{"formula": "ThBC", "sg": "P4₁22", "xc": "DFT-r2SCAN", "bulk modulus B [GPa]": 134}
{"formula": "thallium technetium fluoride TlTcF₆", "sg": "R3̄m", "xc": "DFT-r2SCAN", "bulk modulus B [GPa]": 20}
{"formula": "cesium sodium hafnium fluoride CsNaHfF₆", "sg": "P3̄1c", "xc": "DFT-r2SCAN", "bulk modulus B [GPa]": 21}
{"formula": "CuAu-ordered GaAlN₂", "xc": "DFT-r2SCAN", "bulk modulus B [GPa]": 204}